First-principles data

W diffusion along the Σ5 (210)[001] symmetric tilt grain boundary in fcc Rh by r2SCAN (remark: this method missed its lab check) → ΔE for moving the solute from its most stable bulk Rh site to the segregation site (negative = downhill) -0.06 eV